Computed values

Formula; Space group; Theory; Remark; Result
Hf5Al2C3; R-3m; r²SCAN; metallic, and in good metals electrons carry most of the heat; "electronic thermal conductivity by Wiedemann Franz at 300 K 38 W/(m K); bulk over shear modulus 1.26; longitudinal sound speed 5.56 km/s; transverse sound speed 3.46 km/s; mean sound speed 3.81 km/s; Debye temperature 452 K; minimum lattice thermal conductivity 1.1 W/(m K)"
Nb2NiAl3; #194; r²SCAN; metallic, and in good metals electrons carry most of the heat; "electronic thermal conductivity by Wiedemann Franz at 300 K 42 W/(m K); bulk over shear modulus 1.41; longitudinal sound speed 7.36 km/s; transverse sound speed 4.44 km/s; mean sound speed 4.91 km/s; Debye temperature 596 K; minimum lattice thermal conductivity 1.5 W/(m K)"
NiAlSi; #216; r²SCAN; metallic, and in good metals electrons carry most of the heat; "electronic thermal conductivity by Wiedemann Franz at 300 K 110 W/(m K); bulk over shear modulus 2.21; longitudinal sound speed 7.33 km/s; transverse sound speed 3.89 km/s; mean sound speed 4.35 km/s; Debye temperature 541 K; minimum lattice thermal conductivity 1.5 W/(m K)"
SrMgAgAl2; Imm2; r²SCAN; metallic, and in good metals electrons carry most of the heat; "electronic thermal conductivity by Wiedemann Franz at 300 K 50 W/(m K); bulk over shear modulus 1.83; longitudinal sound speed 4.85 km/s; transverse sound speed 2.73 km/s; mean sound speed 3.03 km/s; Debye temperature 316 K; minimum lattice thermal conductivity 0.70 W/(m K)"
CuAuZn4; C2/m; r²SCAN; metallic, and in good metals electrons carry most of the heat; "electronic thermal conductivity by Wiedemann Franz at 300 K 120 W/(m K); bulk over shear modulus 4.01; longitudinal sound speed 3.97 km/s; transverse sound speed 1.72 km/s; mean sound speed 1.94 km/s; Debye temperature 240 K; minimum lattice thermal conductivity 0.71 W/(m K)"
ZrPdAgAl; #216; r²SCAN; metallic, and in good metals electrons carry most of the heat; "electronic thermal conductivity by Wiedemann Franz at 300 K 15 W/(m K); bulk over shear modulus 5.00; longitudinal sound speed 4.76 km/s; transverse sound speed 1.89 km/s; mean sound speed 2.14 km/s; Debye temperature 247 K; minimum lattice thermal conductivity 0.71 W/(m K)"
GaTi3N2; P63/mmc; r²SCAN; metallic, and in good metals electrons carry most of the heat; "electronic thermal conductivity by Wiedemann Franz at 300 K 8.7 W/(m K); bulk over shear modulus 1.53; longitudinal sound speed 8.02 km/s; transverse sound speed 4.73 km/s; mean sound speed 5.25 km/s; Debye temperature 687 K; minimum lattice thermal conductivity 1.9 W/(m K)"
MgHfGa2; #123; r²SCAN; metallic, and in good metals electrons carry most of the heat; "electronic thermal conductivity by Wiedemann Franz at 300 K 70 W/(m K); bulk over shear modulus 1.50; longitudinal sound speed 4.70 km/s; transverse sound speed 2.80 km/s; mean sound speed 3.10 km/s; Debye temperature 355 K; minimum lattice thermal conductivity 0.85 W/(m K)"
NiAlGe; F-43m; r²SCAN; metallic, and in good metals electrons carry most of the heat; "electronic thermal conductivity by Wiedemann Franz at 300 K 99 W/(m K); bulk over shear modulus 2.31; longitudinal sound speed 5.99 km/s; transverse sound speed 3.14 km/s; mean sound speed 3.51 km/s; Debye temperature 428 K; minimum lattice thermal conductivity 1.1 W/(m K)"
MoAlSi; #153; r²SCAN; metallic, and in good metals electrons carry most of the heat; "electronic thermal conductivity by Wiedemann Franz at 300 K 16 W/(m K); bulk over shear modulus 1.44; longitudinal sound speed 7.88 km/s; transverse sound speed 4.73 km/s; mean sound speed 5.23 km/s; Debye temperature 644 K; minimum lattice thermal conductivity 1.6 W/(m K)"
Ta2Nb2Ru; #139; r²SCAN; metallic, and in good metals electrons carry most of the heat; "electronic thermal conductivity by Wiedemann Franz at 300 K (PBEsol) 68 W/(m K); bulk over shear modulus 2.64; longitudinal sound speed 5.10 km/s; transverse sound speed 2.56 km/s; mean sound speed 2.87 km/s; Debye temperature 332 K; minimum lattice thermal conductivity 0.86 W/(m K)"
Mg2AuSn; #123; r²SCAN; metallic, and in good metals electrons carry most of the heat; "electronic thermal conductivity by Wiedemann Franz at 300 K 82 W/(m K); bulk over shear modulus 4.43; longitudinal sound speed 3.30 km/s; transverse sound speed 1.38 km/s; mean sound speed 1.56 km/s; Debye temperature 169 K; minimum lattice thermal conductivity 0.45 W/(m K)"
Ca5YZn6; Cmmm; r²SCAN; metallic, and in good metals electrons carry most of the heat; "electronic thermal conductivity by Wiedemann Franz at 300 K 29 W/(m K); bulk over shear modulus 1.45; longitudinal sound speed 4.45 km/s; transverse sound speed 2.67 km/s; mean sound speed 2.95 km/s; Debye temperature 305 K; minimum lattice thermal conductivity 0.65 W/(m K)"
ZrAuZnSn; #47; r²SCAN; metallic, and in good metals electrons carry most of the heat; "electronic thermal conductivity by Wiedemann Franz at 300 K 33 W/(m K); bulk over shear modulus 2.25; longitudinal sound speed 4.24 km/s; transverse sound speed 2.24 km/s; mean sound speed 2.50 km/s; Debye temperature 280 K; minimum lattice thermal conductivity 0.68 W/(m K)"
HfMoB2; #38; r²SCAN; metallic, and in good metals electrons carry most of the heat; "electronic thermal conductivity by Wiedemann Franz at 300 K 45 W/(m K); bulk over shear modulus 1.28; longitudinal sound speed 6.96 km/s; transverse sound speed 4.30 km/s; mean sound speed 4.75 km/s; Debye temperature 628 K; minimum lattice thermal conductivity 1.7 W/(m K)"
LaAu5; #216; r²SCAN; metallic, and in good metals electrons carry most of the heat; "electronic thermal conductivity by Wiedemann Franz at 300 K 10 W/(m K); bulk over shear modulus 6.66; longitudinal sound speed 3.09 km/s; transverse sound speed 1.09 km/s; mean sound speed 1.24 km/s; Debye temperature 135 K; minimum lattice thermal conductivity 0.39 W/(m K)"